* Pb$_2$MgSSe$_2$ (010) in #44, 11.8 Å film: rSCAN ionization potential 4.45 eV
* Cd$_3$O$_2$Cl$_2$ (001) in #14, 8.9 Å film: HSE06 ionization potential 7.33 eV
* BiCaO$_2$I (110) in #63, 15.7 Å film: PBEsol ionization potential 5.24 eV
* BaSrMgAs2 in Cmc21, (110) surface, 13.1 Å film: MS1 ionization potential 2.81 eV
* ordered BiSbTe$_{1.5}$Se$_{1.5}$, 2D slab: PBEsol ionization potential 5.23 eV
* LaAgF4 in P4/mmm, (101) surface, 9.9 Å film: r²SCAN+D3(BJ) ionization potential 6.16 eV
* FeTlBr$_4$ (001) in #52, 15.2 Å film: HSE06 (remark: not the ground state) ionization potential 7.73 eV
* ordered Cd$_{0.2}$Zn$_{0.8}$O (100) in #82, 7.3 Å film: HSE03 ionization potential 6.68 eV
* InMgBr$_3$ (010) in #62, 7.8 Å film: SOGGA ionization potential 6.20 eV
* SrHF (100) in #129, 14.3 Å film: HSE06 ionization potential 4.55 eV
* Rb2NiBr4Cl2 in I4/mmm, (101) surface, 17.3 Å film: HSE06 (remark: doubtful: this k-mesh is coarse for a metal) ionization potential 6.57 eV
* CrTe2I in C2/m, sheet, 2 layers: r²SCAN+rVV10 ionization potential 5.37 eV
* GaNiO$_3$ (110) in #148, 8.0 Å film: HSE06 ionization potential 8.62 eV
* CrCoS$_2$Br$_2$ in #11, 2D slab, 1 layer: HSE03 ionization potential 6.74 eV
* Zn$_2$BeTe$_3$ (11$\bar{2}$0) in #156, 4.2 Å film: PBEsol ionization potential 5.49 eV
* In2Al3P3As2 in Cm, (010) surface, 4.0 Å film: PBEsol ionization potential 5.60 eV
* ReLaK$_2$N$_4$ (100) in #82, 15.2 Å film: LDA ionization potential 3.89 eV
* MgCd4SeTe4 in Cm, (010) surface, 6.8 Å film: TM ionization potential 5.47 eV
* Ba2CdB2O6, (100) film, about 8 Å thick: EV93 ionization potential 3.69 eV
* Sr2SnS3 in C2/c, (100) surface, 12.6 Å film: r²SCAN ionization potential 2.99 eV
* CdPbBr$_2$I$_2$ in #12, 2D slab, 3 layers: rVV10 ionization potential 6.50 eV
* CdZn4Se2Te3 in R3m, (11-20) surface, 8.4 Å film: TM ionization potential 5.45 eV
* Sc2S2BrI, sheet: r²SCAN (remark: doubtful) ionization potential 6.54 eV
* ordered Cd$_{0.5}$Zn$_{0.5}$S (010) in #8, 7.9 Å film: r²SCAN ionization potential 6.27 eV
* CsScS2 in P63/mmc, (11-20) surface, 3.8 Å film: HISS ionization potential 5.86 eV
* MnS$_6$F$_2$ in #12, 2D slab, 2 layers: LDA (remark: not the ground state) ionization potential 5.15 eV
* ZrSnSe4 in Pmn21, sheet, 1 layer: HSE06+D3(BJ) ionization potential 6.38 eV
* Al$_2$Se$_3$, (110)-oriented film, about 7 Å thick: HSEsol ionization potential 6.85 eV
* ScSe$_2$, yttrium on the scandium site (YSc) in a sheet, 1 in 12: HISS ionization potential 7.04 eV
* InAlPSb in Cc, (010) surface, 4.2 Å film: PBEsol+D3(BJ) ionization potential 5.25 eV
* BiCoO3 in Pnma, (100) surface, 10.9 Å film: r²SCAN ionization potential 5.10 eV
* AgRbH$_2$Br$_4$ (010) in #23, 12.1 Å film: HISS ionization potential 7.22 eV